Computed values

| Compound | Symmetry | Functional | Result |
|---|---|---|---|
| CaNi2Ge2 | I4/mmm | r2SCAN | transport spin polarisation Pt (negative for minority spin) 0.0 %; minimum plasma energy ħω_p over all directions 5.28 eV; largest principal plasma frequency 5.28 eV; resistivity × mean free path (ρλ) 9.9 10⁻¹⁶ Ω m²; resistivity times electron mean free path along the axis where the product is smallest 9.2 10⁻¹⁶ Ω m²; highest ρλ among the transport axes 11.7 10⁻¹⁶ Ω m² |
| BaGe6 | Cmcm | r2SCAN+rVV10 | transport spin polarisation Pt (negative for minority spin) 0.0 %; Fermi velocity (RMS average) 7.22 10⁵ m/s; minimum plasma energy ħω_p over all directions 1.66 eV; resistivity × mean free path (ρλ) 20.8 10⁻¹⁶ Ω m²; resistivity times electron mean free path along the axis where the product is smallest 8.4 10⁻¹⁶ Ω m²; highest ρλ among the transport axes 88.9 10⁻¹⁶ Ω m² |
| Lu2CoGa8 | P4/mmm | r2SCAN | transport spin polarisation Pt (negative for minority spin) 0.0 %; minimum plasma energy ħω_p over all directions 3.52 eV; largest principal plasma frequency 5.87 eV; resistivity × mean free path (ρλ) 14.2 10⁻¹⁶ Ω m²; resistivity scaling figure of merit ρλ (best axis) 11.5 10⁻¹⁶ Ω m²; highest ρλ among the transport axes 27.6 10⁻¹⁶ Ω m² |
| Zr3Tl | Pm-3m | r2SCAN | transport spin polarisation Pt (negative for minority spin) 0.0 %; minimum plasma energy ħω_p over all directions 4.17 eV; largest principal plasma frequency 4.17 eV; resistivity × mean free path (ρλ) 13.1 10⁻¹⁶ Ω m²; resistivity times electron mean free path along the axis where the product is smallest 13.1 10⁻¹⁶ Ω m²; highest ρλ among the transport axes 13.1 10⁻¹⁶ Ω m² |
| Chevrel-phase TlMo6S8 | - | r2SCAN | transport spin polarisation Pt (negative for minority spin) 0.0 %; minimum plasma energy ħω_p over all directions 1.37 eV; largest principal plasma frequency 1.42 eV; resistivity × mean free path (ρλ) 40.1 10⁻¹⁶ Ω m²; resistivity times electron mean free path along the axis where the product is smallest 39.0 10⁻¹⁶ Ω m²; highest ρλ among the transport axes 42.6 10⁻¹⁶ Ω m² |
| La2ZnSb4 | P-4m2 | r2SCAN+rVV10 | transport spin polarisation Pt (negative for minority spin) 0.0 %; Fermi velocity (RMS average) 7.69 10⁵ m/s; minimum plasma energy ħω_p over all directions 1.77 eV; resistivity × mean free path (ρλ) 23.0 10⁻¹⁶ Ω m²; resistivity times electron mean free path along the axis where the product is smallest 17.4 10⁻¹⁶ Ω m²; highest ρλ among the transport axes 65.8 10⁻¹⁶ Ω m² |
| ThAl3 | P63/mmc | r2SCAN+rVV10 | transport spin polarisation Pt (negative for minority spin) 0.0 %; Fermi velocity (RMS average) 5.61 10⁵ m/s; minimum plasma energy ħω_p over all directions 4.28 eV; resistivity × mean free path (ρλ) 14.0 10⁻¹⁶ Ω m²; resistivity times electron mean free path along the axis where the product is smallest 11.7 10⁻¹⁶ Ω m²; highest ρλ among the transport axes 15.6 10⁻¹⁶ Ω m² |
| Y3Tc2Si3 | Cmcm | r2SCAN | transport spin polarisation Pt (negative for minority spin) 0.0 %; minimum plasma energy ħω_p over all directions 1.51 eV; largest principal plasma frequency 3.54 eV; resistivity × mean free path (ρλ) 20.7 10⁻¹⁶ Ω m²; resistivity times electron mean free path along the axis where the product is smallest 12.0 10⁻¹⁶ Ω m²; highest ρλ among the transport axes 58.9 10⁻¹⁶ Ω m² |
| TaTeSe | C2/m | r2SCAN | transport spin polarisation Pt (negative for minority spin) 0.0 %; minimum plasma energy ħω_p over all directions 1.47 eV; largest principal plasma frequency 3.71 eV; resistivity × mean free path (ρλ) 28.2 10⁻¹⁶ Ω m²; resistivity times electron mean free path along the axis where the product is smallest 14.3 10⁻¹⁶ Ω m²; highest ρλ among the transport axes 66.9 10⁻¹⁶ Ω m² |
| NdPt2B2C | I4/mmm | r2SCAN+rVV10 | transport spin polarisation Pt (negative for minority spin) 0.0 %; Fermi velocity (RMS average) 6.13 10⁵ m/s; minimum plasma energy ħω_p over all directions 5.04 eV; resistivity × mean free path (ρλ) 12.9 10⁻¹⁶ Ω m²; resistivity times electron mean free path along the axis where the product is smallest 11.9 10⁻¹⁶ Ω m²; highest ρλ among the transport axes 13.4 10⁻¹⁶ Ω m² |
| Sc4Sn3 | I-43d | r2SCAN | transport spin polarisation Pt (negative for minority spin) 0.0 %; minimum plasma energy ħω_p over all directions 0.70 eV; largest principal plasma frequency 0.70 eV; resistivity × mean free path (ρλ) 221.7 10⁻¹⁶ Ω m²; resistivity times electron mean free path along the axis where the product is smallest 221.7 10⁻¹⁶ Ω m²; highest ρλ among the transport axes 221.7 10⁻¹⁶ Ω m² |
| Li5B4C6 | C2/m | r2SCAN+rVV10 | transport spin polarisation Pt (negative for minority spin) 0.0 %; Fermi velocity (RMS average) 5.32 10⁵ m/s; minimum plasma energy ħω_p over all directions 2.13 eV; resistivity × mean free path (ρλ) 26.8 10⁻¹⁶ Ω m²; resistivity times electron mean free path along the axis where the product is smallest 17.3 10⁻¹⁶ Ω m²; highest ρλ among the transport axes 61.1 10⁻¹⁶ Ω m² |
| YThCCl2 | P3m1 | r2SCAN+rVV10 | transport spin polarisation Pt (negative for minority spin) 0.0 %; Fermi velocity (RMS average) 3.92 10⁵ m/s; minimum plasma energy ħω_p over all directions 0.49 eV; resistivity × mean free path (ρλ) 27.3 10⁻¹⁶ Ω m²; resistivity times electron mean free path along the axis where the product is smallest 18.5 10⁻¹⁶ Ω m²; highest ρλ among the transport axes 696.4 10⁻¹⁶ Ω m² |
| KAg5Se | P4/nmm | r2SCAN+rVV10 | transport spin polarisation Pt (negative for minority spin) 0.0 %; Fermi velocity (RMS average) 9.29 10⁵ m/s; minimum plasma energy ħω_p over all directions 0.71 eV; resistivity × mean free path (ρλ) 37.5 10⁻¹⁶ Ω m²; resistivity times electron mean free path along the axis where the product is smallest 25.9 10⁻¹⁶ Ω m²; highest ρλ among the transport axes 382.7 10⁻¹⁶ Ω m² |
| Th3Pd5 | P-62m | r2SCAN+rVV10 | transport spin polarisation Pt (negative for minority spin) 0.0 %; Fermi velocity (RMS average) 4.25 10⁵ m/s; minimum plasma energy ħω_p over all directions 3.07 eV; resistivity × mean free path (ρλ) 19.0 10⁻¹⁶ Ω m²; resistivity times electron mean free path along the axis where the product is smallest 14.4 10⁻¹⁶ Ω m²; highest ρλ among the transport axes 22.7 10⁻¹⁶ Ω m² |
| Nb3As | I-4 | r2SCAN | transport spin polarisation Pt (negative for minority spin) 0.0 %; minimum plasma energy ħω_p over all directions 1.68 eV; largest principal plasma frequency 1.88 eV; resistivity × mean free path (ρλ) 31.1 10⁻¹⁶ Ω m²; resistivity times electron mean free path along the axis where the product is smallest 28.8 10⁻¹⁶ Ω m²; highest ρλ among the transport axes 32.3 10⁻¹⁶ Ω m² |
| Zr2HCl4 | Pm | r2SCAN | transport spin polarisation Pt (negative for minority spin) 0.0 %; minimum plasma energy ħω_p over all directions 1.15 eV; largest r2SCAN plasma frequency ωp over all directions 2.33 eV; resistivity × mean free path (ρλ) 53.3 10⁻¹⁶ Ω m²; resistivity times electron mean free path along the axis where the product is smallest 30.2 10⁻¹⁶ Ω m²; highest ρλ among the transport axes 96.0 10⁻¹⁶ Ω m² |
| CsPd4P2 | Cmmm | PBE | transport spin polarisation Pt (negative for minority spin) 0.0 % |
| Pd2Ga | Pnma | r2SCAN+rVV10 | transport spin polarisation Pt (negative for minority spin) 0.0 %; Fermi velocity (RMS average) 5.56 10⁵ m/s; minimum plasma energy ħω_p over all directions 3.47 eV; resistivity × mean free path (ρλ) 13.2 10⁻¹⁶ Ω m²; resistivity times electron mean free path along the axis where the product is smallest 10.8 10⁻¹⁶ Ω m²; highest ρλ among the transport axes 22.5 10⁻¹⁶ Ω m² |
| Ca2PdH5 | Cmmm | r2SCAN+rVV10 | transport spin polarisation Pt (negative for minority spin) 0.0 %; Fermi velocity (RMS average) 4.69 10⁵ m/s; minimum plasma energy ħω_p over all directions 1.17 eV; resistivity × mean free path (ρλ) 64.7 10⁻¹⁶ Ω m²; resistivity times electron mean free path along the axis where the product is smallest 48.6 10⁻¹⁶ Ω m²; highest ρλ among the transport axes 141.4 10⁻¹⁶ Ω m² |
| PdThN | P4/nmm | r2SCAN+rVV10 | transport spin polarisation Pt (negative for minority spin) 0.0 %; Fermi velocity (RMS average) 7.41 10⁵ m/s; minimum plasma energy ħω_p over all directions 0.73 eV; resistivity × mean free path (ρλ) 25.0 10⁻¹⁶ Ω m²; resistivity times electron mean free path along the axis where the product is smallest 16.9 10⁻¹⁶ Ω m²; highest ρλ among the transport axes 750.0 10⁻¹⁶ Ω m² |
| Ca2Hg2Po | P-3m1 | r2SCAN | transport spin polarisation Pt (negative for minority spin) 0.0 %; minimum plasma energy ħω_p over all directions 0.39 eV; largest principal plasma frequency 3.36 eV; resistivity × mean free path (ρλ) 42.2 10⁻¹⁶ Ω m²; resistivity times electron mean free path along the axis where the product is smallest 28.3 10⁻¹⁶ Ω m²; Fermi velocity (RMS average) 5.90 10⁵ m/s |
| Sc4ZrRe2C7 | Cmmm | r2SCAN+rVV10 | transport spin polarisation Pt (negative for minority spin) 0.0 %; Fermi velocity (RMS average) 3.62 10⁵ m/s; minimum plasma energy ħω_p over all directions 1.33 eV; resistivity × mean free path (ρλ) 25.2 10⁻¹⁶ Ω m²; resistivity times electron mean free path along the axis where the product is smallest 16.6 10⁻¹⁶ Ω m²; highest ρλ among the transport axes 83.4 10⁻¹⁶ Ω m² |
| NaAl2Ge | I4/mmm | r2SCAN | transport spin polarisation Pt (negative for minority spin) 0.0 %; minimum plasma energy ħω_p over all directions 0.47 eV; largest principal plasma frequency 5.30 eV; resistivity × mean free path (ρλ) 25.5 10⁻¹⁶ Ω m²; resistivity times electron mean free path along the axis where the product is smallest 17.1 10⁻¹⁶ Ω m²; Fermi velocity (RMS average) 8.24 10⁵ m/s |